| compound | system | theory | ¹³C Fermi contact term a [MHz] | dipolar ¹³C hyperfine coupling constant T (A∥ = a_iso + 2T) [MHz] | site spin magnetisation (Voronoi-cell integration) [electrons] | integrated s spin density inside the atomic PAW sphere [electrons] | spin-up minus spin-down p occupation in the atom's PAW sphere [electrons] |
|---|---|---|---|---|---|---|---|
| 4H-SiC | interstitial titanium atom, 4H polytype, charge +1, spin 3/2, about C3v symmetry, nucleus: C with 4 Si at 1.79 to 1.89 Å, 4.0 Å from the atom with the most spin, mean of 3 alike | HSE | 3.83 | 0.55 | 0.012 | 0.002 | 0.005 |